Crystal; Symmetry; System; Method; Remark; Result; experiment
gaseous SnFI3⁺; -; doublet, cation of: fluorotriiodotin; ωB97X-D3(BJ); -; "minimum Hirshfeld atomic spin population ρs(I) -0.01; maximum Hirshfeld spin population on a single I atom 0.50"; -
layered hexagonal phase of AlN with a lutetium cation fraction of 8.33%, constrained to stay flat; -; clamped to the wurtzite phase's (0001) plane at -1% biaxial strain, one quasi-random Al44Lu4N48 cell; r2SCAN+rVV10; not checked against measurements; "a-axis lattice constant 3.125 Å; c-axis lattice constant 4.535 Å"; -
pristine Cu(111); -; "reaction [C2F3O2]* + Hf(NMe2)4 → NMe2* + [C2F3O2]Hf(NMe2)3* (Hf(NMe2)4 = tetrakis(dimethylamido)hafnium) at a full inhibitor layer of CF3COOH (bound by CF3COOH → C2O2F3* + ½ H2; 6.1 per nm²), 1.48 nm² cell, gas at 10 Pa"; transition-state theory on optB88-vdW//r2SCAN+rVV10; "not checked against measurements; a lower path may exist; from a constrained structure, not a true saddle; the adsorbed precursor is ionized, so this holds only at about one per cell; with estimated vibrations"; decadic logarithm of the rate coefficient in s⁻¹ for reaction out of the adsorbed state at 250 °C -39.9; -
model SiOCH: methylated a-SiO₂, 2.8 Si-CH₃ nm⁻², 1.4 OH nm⁻²; -; "tricarbonyl(1,3-cyclohexadiene)ruthenium adsorbed on a full inhibitor layer of bis(dimethylamino)dimethylsilane (bound by SiMe2(NMe2)2 + H* → SiC4H12N* + C2H7N; 0.7 per nm²), 1.45 nm² cell"; rev-vdW-DF2//r2SCAN+rVV10; "not checked against measurements; one patch of a glass that a learned potential made; the slab may have a lower form"; molecular adsorption energy (negative if bound) -0.55 eV; -
a Si vacancy near the interface of SiO2 on 4H-SiC(11-20); -; 5.3 Å into the 4H-SiC from interface 2, at a site bonded to 4 C, Fermi level at the VBM of 4H-SiC, against Si; HISS; "one site in one model; not checked against measurements"; "formation energy, charge state -1 9.90 eV; formation energy, charge state -2 12.73 eV; formation energy, charge state -3 16.02 eV; formation energy, charge state -4 19.84 eV"; -
an interstitial O2 molecule in amorphous In-Ga-Zn oxide (In:Ga:Zn = 1:3:2); -; at a site beside a void where it rests at charge 0 as a triplet O2 molecule, with O bonded to In at 2.39 Å, and O bonded to Zn at 2.41 Å; HSE06 (relaxed in HSE06); "a learned potential made the glass; not checked against measurements, and a related check on crystals missed; one site in one model"; "charge-state transition level (0/-2) under the CBM 1.08 eV; charge-state transition level (0/-1) under the CBM 1.25 eV; charge-state transition level (-1/-2) under the CBM 0.90 eV"; -
the gas-phase abstraction MoH2Cp2 + O → MoHCp2 + OH; -; -; ωB97M-V//ωB97X-D3(BJ); -; "Eckart transmission coefficient for the highest-energy transition state at 100 °C 1; Eckart transmission coefficient for the highest-energy transition state at 200 °C 1; Eckart transmission coefficient for the highest-energy transition state at 300 °C 1; Eckart transmission coefficient for the highest-energy transition state at 400 °C 1"; -
cleavage of iodine from surface-bound SiI₂N(CH₃)₂, with SiIN(CH₃)₂ and I both staying adsorbed, on C54-TiSi₂(111) terminated by silicon; -; -; harmonic transition-state theory on r2SCAN+rVV10//rev-vdW-DF2; the same calculation in rev-vdW-DF2 missed its lab check on barriers; "log10 of the rate constant of the forward reaction in s⁻¹ at 200 °C 9.0; log10 of the rate constant of the forward reaction in s⁻¹ at 300 °C 9.6; log10 of the rate constant of the forward reaction in s⁻¹ at 400 °C 10.1; lg(k_rev/s⁻¹) at 300 °C, site-normalised, unit coverages 8.7"; -
tantalum disilicide (TaSi₂); #180; stoichiometric crystal; PBEsol + transition-state theory with r2SCAN vibrations; "the same calculation in r2SCAN missed its lab check on diffusion in compounds; a lower path may exist"; "local Arrhenius slope −kB ∂ln D/∂(1/T) at 300 °C for net-transport, non-tracer D of Ta within the basal plane 6.21 eV; base-10 logarithm of the in-plane (basal) diffusion coefficient of Ta for net transport rather than tracer motion, in cm²/s, at 100 °C -84.2; base-10 logarithm of the in-plane (basal) diffusion coefficient of Ta for net transport rather than tracer motion, in cm²/s, at 300 °C -54.9; base-10 logarithm of the in-plane (basal) diffusion coefficient of Ta for net transport rather than tracer motion, in cm²/s, at 400 °C -46.8"; -
bare Pt(111) surface; -; O atom (bonded to 3 Pt of the surface) of the adsorbed product of the step RuO4 → RuO3* + O*, coverage 0.94 per nm²; r2SCAN ΔSCF on r2SCAN+rVV10 geometries; "its lab check passed, but had no case like this; the program warned about the relaxation's electronic state; the product may have lower forms"; O 1s binding energy (referenced to the Fermi level, calibrated to one measured line) 529.89 eV; -
HF-exposed hydroxylated wurtzite ZnO(0001) surface (initially 5.6 bridging OH per nm², 7.4 HF per nm² adsorbed); -; 1.08 nm² cell; r2SCAN+rVV10; "a rebuilt layer, which a real surface needn't reach; the polar slab has an unscreened field"; "q_F from Bader charge analysis, averaged over added F with 2 Zn in the first coordination shell -0.79 e; d_F-Zn (avg.), added F bound to 2 Zn 2.092 Å"; -
interstitial H near the interface of amorphous SiO₂ on amorphous InGaZnO₄ (model 2); -; 0.4 Å into the amorphous SiO2 from interface 2, bonded to 1 O at charge +1, bonded to 1 Zn at charge -1; hybrid DFT (HSE06); "one site in one model; one charge is only metastable; the H stays a proton, with its electrons on the stack's own atoms; its depth differs with its charge; this method missed its lab check; includes rebonding"; "vertical charge transition level above the VBM of amorphous InGaZnO₄ (charge 0 → +1) 1.87 eV; ionic relaxation energy in charge state +1 after a vertical transition from charge state 0 2.76 eV; ΔQ (+1/0) 15.7 amu^½ Å"; -
titanium monosilicide (TiSi); #62; -; PBEsol on rescaled r2SCAN geometries; -; ΔEf -0.85 eV per atom; TiSi (orthorhombic, Pnma): formation enthalpy = -39.2 kcal/mol
gaseous Ni(CO)2(thf); -; name: dicarbonyl(tetrahydrofuran)nickel; binary-encounter-Bethe (BEB) theory on Hartree-Fock orbitals with an ωB97M-V threshold; "not checked against measurements; its ionization threshold is unsure; Hartree-Fock's electronic state may differ from DFT's"; "σ_max (total electron-impact ionization) 19.2 Å²; electron kinetic energy at the ionisation cross-section peak (E_peak) 96 eV"; -
CH₂CHCH* dissociation to CHCHCH* + H* on the NiSi(111) surface exposing both Ni and Si; -; -; optB88-vdW//rev-vdW-DF2; the same calculation in rev-vdW-DF2 missed its lab check; transition-state energy relative to the adsorbed reactant 0.87 eV; -
amorphous HfO₂ film surface with an areal OH density of 6.7/nm²; -; pentakis(dimethylamido)tantalum adsorbed, 1.19 nm² cell; transition-state theory on r2SCAN+rVV10; "not checked against measurements; a lower, reacted state exists; one patch of a glass that a learned potential made"; "Arrhenius activation energy for molecular desorption (250 °C) 1.28 eV; log10 of the frequency factor for molecular desorption in s⁻¹ at 250 °C 20.2; 150 °C rate constant for desorption as the intact molecule, as log10(k/s⁻¹) 5.0; 250 °C rate constant for desorption as the intact molecule, as log10(k/s⁻¹) 7.9; 350 °C rate constant for desorption as the intact molecule, as log10(k/s⁻¹) 9.8; 450 °C rate constant for desorption as the intact molecule, as log10(k/s⁻¹) 11.2"; -
α-aluminum(III) oxide; -; iron incorporated on the aluminum sublattice (Fe_Al), charge +2, 3 unpaired electrons, no free-carrier scattering, 1e20 defects/cm³; HSE06 (partly with r2SCAN force constants) + T-matrix and Boltzmann transport; "the same calculation in r2SCAN missed its lab check on dopants that give free carriers; leaves out scattering by the defect's spin or reorientation"; "mean phonon-defect scattering rate at 2 THz (mass perturbation only) 0.093 ns⁻¹; mean phonon-defect scattering rate at 3 THz (mass perturbation only) 0.58 ns⁻¹; mean phonon-defect scattering rate at 4 THz (mass perturbation only) 2.5 ns⁻¹; mean phonon-defect scattering rate at 6 THz (mass perturbation only) 43 ns⁻¹; mean phonon-defect scattering rate at 8 THz (mass perturbation only) 71 ns⁻¹; mean phonon-defect scattering rate at 12 THz (mass perturbation only) 32 ns⁻¹"; -
the gas-phase dissociative ionization e⁻ + SnF4(SMe2) → SnF3(SMe2) + F⁺ + 2 e⁻; -; -; B2GP-PLYP-D3(BJ)//ωB97X-D3(BJ); not checked against measurements; thermodynamic energy threshold E_thr at 0 K 22.02 eV; -
pair of neutral Li and Zn atoms in vacuum; -; lowest electronic state found, spin-unrestricted; scalar-relativistic CCSD(T); unlike r2SCAN's; net unpaired electron count at an internuclear distance of 0.5 Å 1; -
gaseous Si(NMe2)2(OEt); -; name: bis(dimethylamido)(ethoxo)silicon; ωB97X-D3(BJ); -; energy of zero-point vibrations 6.481 eV; -
the aqueous cleavage of the Si-N bond of Si(OSiH3)2(OH)-NHSiH3 (a cluster model of silicon oxynitride) by OH⁻; -; 3 further explicit waters, etchant at 1 mol/L, associative path; ωB97M-V/SMD//B3LYP-D4; "this method missed its lab check; the change with temperature is unreliable; ωB97M-V's Si-N barriers are far below those from measured etch rates"; "activation free energy at 80 °C (largest rise from the reactants or any earlier minimum) 51.3 kJ/mol; log10 of the pseudo-first-order Eyring rate constant per bond in s⁻¹ at 80 °C and 1 mol/L etchant 5.3"; -
a-In–Ga–Zn–O with cation ratio In:Ga:Zn = 4:2:3; -; Zn atom (bonded to 4 O at 1.91 to 2.06 Å), defect-free, quenched sample 3; r2SCAN with semicore states; "such values missed their lab check; a learned potential made the glass"; ⁶⁷Zn NMR quadrupolar coupling parameter C_Q -17.9 MHz; -
elemental tantalum (Ta); #229; free-standing [110] nanowire (d = 1.33 nm), 36 atoms per repeat; DFT (r2SCAN); "this method missed its lab check on elements' work functions; magnetic here, unlike the bulk, perhaps spuriously"; electron work function 3.83 eV; -
amorphous SiO2 between TiN(001) electrodes with 1.7 more O per nm²; -; "Ti atom (bonded to 5 N at 2.06 to 2.17 Å and 1 H at 2.09 Å; bonded to the added H; in the electrode's outer plane) at interstitial H (2.0 Å into the amorphous SiO2 from the electrode's outer plane) in a stack"; DFT (r2SCAN); one small model of the interface; ground-state Bader charge of Ti 1.90 e; -
the aqueous cleavage of the Si-C bond of Si(OH)3-CH2SiH3 (a cluster model of SiC or SiCO) by F⁻; -; 4 further explicit waters, etchant at 1 mol/L, associative path; r2SCAN-D4/SMD//B3LYP-D4; this method missed its lab check; "Gibbs energy change ΔG for forming the prereaction complex from the separated reactants at 25 °C 4.1 kJ/mol; Gibbs energy of activation Δ‡G for TS1 measured from the isolated reactants (formation of the Si-F bond, 25 °C) 49.6 kJ/mol; Gibbs free energy of the intermediate (adduct) relative to the separated reactants at 25 °C 33.3 kJ/mol; Gibbs energy of the Si–C cleavage/H-transfer transition state (TS2) at 25 °C measured from the reactants at infinite separation 125.5 kJ/mol; relative free energy of the product complex (PC) at 25 °C, with the sum of the isolated reactants set to zero -74.0 kJ/mol"; -
zincblende gallium monoarsenide; #216; hydrogen interstitial (Hᵢ), charge -1, C3v symmetry, local vibrational mode: the highest of 2, mainly a stretch of Ga-H; DFT (r2SCAN); -; "H→D isotope shift of the defect's harmonic vibrational frequency -437.8 cm-1; ratio of harmonic wavenumbers before and after replacing the H atom in the defect with deuterium 1.407"; -
Lu-doped polar orthorhombic Hf₀.₅Zr₀.₅O₂ (Pca2₁) with Lu on 6.25% of cation sites and charge-compensating vacancies on 1.56% of O sites; -; (111) film at 0% biaxial strain, one quasi-random Hf15Zr15Lu2O63 cell; DFT (r2SCAN); not checked against measurements; calculated band gap Eg (counting any defect levels) 3.87 eV; -
polar orthorhombic (Pca21) ZrO2 with C on 6.25% of the cation sites; -; stress-free, one quasi-random Zr30C2O64 cell, uniform polarization reversal with oxygen crossing the cation planes, through Pbcm; r2SCAN+rVV10; -; "volume per cation at the transition state 33.62 Å³; calculated band gap Eg (at the transition state) 3.99 eV"; -
gas-phase dissociation MoCl4(NCMe)⁻ → MoCl3(NCMe)⁻ + Cl; -; NCMe: acetonitrile; ωB97M-V//ωB97X-D3(BJ); not checked against measurements; reaction energy for dissociation at 0 K 3.62 eV; -
net ALD reaction NbBr₅(g) + 13/2 SiH₂I₂(g) → NbSi₂(s) + 13/2 H₂(g) + 13/4 SiI₄(g) + 5/4 SiBr₄(g); -; -; CCSD(T) with measured sublimation enthalpies and rev-vdW-DF2's formation energy of the solid; -; ΔH_298K for the reaction -3.12 eV; -
a-In–Ga–Zn–O with cation ratio In:Ga:Zn = 1:2:1; -; "Zn atom (neighbours O at 1.92, 1.94 and 2.01 Å; H at 1.67 Å; nearest metal Zn at 2.98 Å; 1.67 Å from the defect) at interstitial H (charge -1; as H on metal; nearest metals Zn at 1.7 Å, Ga at 1.9 Å, Zn at 2.6 Å, Ga at 2.9 Å and In at 3.0 Å)"; DFT (r2SCAN); "such values missed their lab check; a learned potential made the glass; usually not the lowest form at this charge; includes a lasting rearrangement of the glass; the sign means little, as η is near 1"; "⁶⁷Zn NMR quadrupolar coupling parameter C_Q 18.5 MHz; ηQ 0.93"; -
Cl⁻ production by DEA to gas-phase ZrCl₃(NCO) with ZrCl₂(NCO) as the neutral fragment; -; -; PBE0-D3(BJ)//ωB97X-D3(BJ); not checked against measurements; thermodynamic energy threshold E_thr at 0 K 1.40 eV; -